DFT (r2SCAN) predicts that tetragonal ZnAl₈ (No. 139) has a computed band gap of 0.00 eV. DFT (r2SCAN) gives tetragonal HgZnSi₂P₄ (No. 82) a formation energy of -0.26 eV per atom. DFT (r2SCAN) gives MgHg2CdTe4 (I-42m) a lattice thermal conductivity in its best direction at 300 K by the Boltzmann equation in r2SCAN of 0.89 W/(m K). DFT (r2SCAN) predicts that TaMo4 (I4/mmm) has a bulk modulus of 261 GPa. DFT (r2SCAN) predicts that cubic double perovskite PMW (remark: without LO-TO splitting) has a highest zone-center phonon of 849 cm⁻¹. AMSET without the carriers' screening of phonons (r2SCAN's bands fitted to HSE06's, with spin-orbit coupling) predicts that In7GaP8 (F-43m) has a share of polar phonons in the pure crystal's scattering of electrons at 900 K of 95 %, a ratio of the best axis's peak power factor with electrons at 900 K by AMSET to the worst axis's at that doping of 1.0, a peak power factor with electrons at 900 K by AMSET along the best axis of 9.5 μW/(cm K²), a conductivity with 10¹⁹ electrons per cm³ at 900 K by AMSET of 315 S/cm and a mobility with 10¹⁹ electrons per cm³ at 900 K by AMSET of 197 cm²/(V s). the Boltzmann equation for a metal (on r2SCAN's electron-phonon coupling, with PBEsol's spin-orbit correction) gives Au2HfIn (Fm-3m) a mean free path of electrons at 300 K in r2SCAN, with any correction for spin-orbit coupling of 6.5 nm, a phonon-limited resistivity at 300 K in r2SCAN, with any correction for spin-orbit coupling of 22.26 μΩ cm, a resistivity at 300 K of a square wire 8 nm wide in r2SCAN, with any correction for spin-orbit coupling of 35.2 μΩ cm, a Drude lifetime of the electrons at 300 K in r2SCAN, with any correction for spin-orbit coupling of 6.8 fs, a ratio of the highest to the lowest resistivity by direction of 1.00 and a phonon-limited resistivity at 300 K along the best direction of 22.26 μΩ cm. AMSET without the carriers' screening of phonons (r2SCAN's bands fitted to HSE06's, with spin-orbit coupling) gives tetragonal BeAl₂SiN₄ (No. 121) a share of polar phonons in the pure crystal's scattering of holes at 900 K of 87 %, a ratio of the best axis's peak power factor with holes at 900 K by AMSET to the worst axis's at that doping of 1.0, a peak power factor with holes at 900 K by AMSET along the best axis of 18.8 μW/(cm K²), a conductivity with 10¹⁹ holes per cm³ at 900 K by AMSET of 4 S/cm and a mobility with 10¹⁹ holes per cm³ at 900 K by AMSET of 3 cm²/(V s). DFT (r2SCAN) gives cubic NiRu₃Al₄ (No. 229) a density of 7.56 g/cm³, an energy above competing phases of 13 meV/atom, a cohesive energy of 5.49 eV/atom and a states at Fermi level of 0.44 per eV per atom. DFT (r2SCAN) predicts that the (11-1) surface of Mg2Nb2O7 (C2/m) has a surface energy of 0.93 J/m². DFT (r2SCAN) gives monoclinic Fe₈Co₂Si (No. 12) a volume of 11.5 Å³ per atom. DFT (r2SCAN) predicts that the (111) surface of Fe2Be (I4/mcm) has a surface energy of 2.69 J/m².